First-principles data

Within GGA-PBEsol, interstitial Cu at the Σ5 (210)[001] symmetric tilt grain boundary in diamond-cubic Si (defect charge 0, 1 atom per 0.99 nm² of GB plane) (remark: not checked against measurements) is found to have a solute binding energy at the most stable site relative to an interstitial site in bulk Si, negative if bound of -0.37 eV.